DFT results

Formula; Case; Method; Remark; Result
bare molybdenum(110); "reaction Mo(PhEt)2 → C16H19Mo* + H* (by C-H scission; Mo(PhEt)2 = bis(ethylbenzene)molybdenum) at a full inhibitor layer of butanethiol (bound by BuSH → C4H9S* + ½ H2; 5.9 per nm²), less one molecule per cell,, surface cell area 1.54 nm²"; r2SCAN+rVV10; "not checked against measurements; a structure isn't fully relaxed"; reaction energy from the separated reactants to the adsorbed products 0.39 eV
dissociation of adsorbed Al(CH3)3Cl into adsorbed Al(CH3)3 and Cl on Rh(211); -; rev-vdW-DF2; "this method puts whole depositions too far uphill; a pose with a barely broken bond is lower"; reaction energy at infinite separation of the adsorbed species -1.30 eV